## amorphous InGaZnO_x (In/Ga/Zn molar ratio 1/3/2), 36 Ga atoms, defect-free quenched configuration #6
LAK on r2SCAN geometries results
remark: such values missed their lab check; a learned potential made the glass
mean absolute ⁷¹Ga quadrupolar coupling constant C_Q over all sites: 16.2 MHz
⁷¹Ga QCC C_Q (mean magnitude over the 26 atoms with oxygen coordination number 4): 16.7 MHz
⁷¹Ga QCC C_Q (mean magnitude over the 10 atoms with oxygen coordination number 5): 15.0 MHz

## amorphous In-Ga mixed oxide with a molar In-to-Ga ratio of 1:2, 48 Ga atoms, defect-free quenched configuration #7
LAK on r2SCAN geometries results
remark: such values missed their lab check; a learned potential made the glass
mean absolute ⁷¹Ga quadrupolar coupling constant C_Q over all sites: 17.0 MHz
⁷¹Ga QCC C_Q (mean magnitude over the 31 atoms with oxygen coordination number 4): 17.4 MHz
⁷¹Ga QCC C_Q (mean magnitude over the 14 atoms with oxygen coordination number 5): 16.6 MHz
⁷¹Ga QCC C_Q (mean magnitude over the 3 atoms with oxygen coordination number 6): 15.4 MHz

## amorphous InGaZnO_x (In/Ga/Zn molar ratio 3/2/1), 24 Ga atoms, defect-free quenched configuration #4
LAK on r2SCAN geometries results
remark: such values missed their lab check; a learned potential made the glass
mean absolute ⁷¹Ga quadrupolar coupling constant C_Q over all sites: 18.0 MHz
⁷¹Ga QCC C_Q (mean magnitude over the 14 atoms with oxygen coordination number 4): 15.3 MHz
⁷¹Ga QCC C_Q (mean magnitude over the 10 atoms with oxygen coordination number 5): 21.9 MHz

## amorphous Ga-Zn mixed oxide with a molar Ga-to-Zn ratio of 1:1, 36 Ga atoms, defect-free quenched configuration #3
LAK on r2SCAN geometries results
remark: such values missed their lab check; a learned potential made the glass
mean absolute ⁷¹Ga quadrupolar coupling constant C_Q over all sites: 16.5 MHz
⁷¹Ga QCC C_Q (mean magnitude over the 28 atoms with oxygen coordination number 4): 15.6 MHz
⁷¹Ga QCC C_Q (mean magnitude over the 8 atoms with oxygen coordination number 5): 19.7 MHz

## amorphous In-Ga mixed oxide with a molar In-to-Ga ratio of 2:1, 24 Ga atoms, defect-free quenched configuration #4
r2SCAN with semicore states results
remark: such values missed their lab check; a learned potential made the glass
mean absolute ⁷¹Ga quadrupolar coupling constant C_Q over all sites: 19.7 MHz
⁷¹Ga QCC C_Q (mean magnitude over the 7 atoms with oxygen coordination number 4): 21.5 MHz
⁷¹Ga QCC C_Q (mean magnitude over the 16 atoms with oxygen coordination number 5): 19.4 MHz